NaV4O8 in I-4 by r2SCAN+U → density 4.10 g cm⁻³, ΔE vs. competing phases 44 meV atom⁻¹
monoclinic Al₃C₂ in C2/c by r2SCAN meta-GGA → density 2.90 g cm⁻³, ΔE vs. competing phases 34 meV atom⁻¹, energy of cohesion 5.37 eV/atom, N(EF) 0.02 per eV per atom
rhombohedral BeO₃Si in R3̄c by r2SCAN meta-GGA → density 3.88 g cm⁻³, ΔE vs. competing phases 268 meV atom⁻¹, energy of cohesion 6.14 eV/atom
orthorhombic CuP₃Si₂ in Imm2, spin polarization neglected by r2SCAN meta-GGA → density 3.30 g cm⁻³, energy of cohesion 4.17 eV/atom, N(EF) 0.05 per eV per atom
tetragonal ordered V₃Sb₀.₅P₀.₅ in P4₂22 by r2SCAN meta-GGA → density 6.63 g cm⁻³, ΔE vs. competing phases 217 meV atom⁻¹, energy of cohesion 4.53 eV/atom, N(EF) 0.69 per eV per atom
Cs4Na2Cu4CoAlF24 in P1 by r2SCAN+U → density 4.24 g cm⁻³, ΔE vs. competing phases -5 meV atom⁻¹
monoclinic GaGe₃N₅ in C2/m by r2SCAN meta-GGA → density 5.10 g cm⁻³, ΔE vs. competing phases 68 meV atom⁻¹, energy of cohesion 4.47 eV/atom
monoclinic BrCrPo in P2₁/m by r2SCAN+rVV10 → density 6.84 g cm⁻³, ΔE vs. competing phases -29 meV atom⁻¹, energy of cohesion 3.17 eV/atom
Mg5O3 in P-3m1 by r2SCAN meta-GGA → density 2.85 g cm⁻³, ΔE vs. competing phases 26 meV atom⁻¹, energy of cohesion 4.34 eV/atom, N(EF) 0.09 per eV per atom
Ti5Si3 in I4/mcm by r2SCAN meta-GGA → density 4.43 g cm⁻³, ΔE vs. competing phases 27 meV atom⁻¹, energy of cohesion 5.45 eV/atom, N(EF) 0.58 per eV per atom; vs lab value: Ti5Si3 (hexagonal, P63/mcm): density = 4.32 g/cm³ (theoretical density)
rhombohedral LiO₁₂P₃Ti₂ in R3̄c by r2SCAN meta-GGA → density 2.94 g cm⁻³, ΔE vs. competing phases -14 meV atom⁻¹, energy of cohesion 5.84 eV/atom
rhombohedral Co₂FeMn₂ in R3̄m by r2SCAN meta-GGA → density 7.77 g cm⁻³, ΔE vs. competing phases 153 meV atom⁻¹, energy of cohesion 4.19 eV/atom, N(EF) 0.68 per eV per atom
rhombohedral Au₂C₉Ta₁₁ in R3̄m by r2SCAN meta-GGA → density 15.12 g cm⁻³, ΔE vs. competing phases 36 meV atom⁻¹, energy of cohesion 8.02 eV/atom, N(EF) 0.42 per eV per atom
triclinic Co₂MnO₆Si in P1̄ by r2SCAN+U → density 4.61 g cm⁻³, ΔE vs. competing phases 56 meV atom⁻¹
triclinic NaAgSn₂F₁₀·2H₂O in P1 by r2SCAN meta-GGA → density 3.91 g cm⁻³, ΔE vs. competing phases 8 meV atom⁻¹, energy of cohesion 3.82 eV/atom
HfSn2O6 in P21/c by r2SCAN+rVV10 → density 7.95 g cm⁻³, ΔE vs. competing phases 25 meV atom⁻¹, energy of cohesion 5.98 eV/atom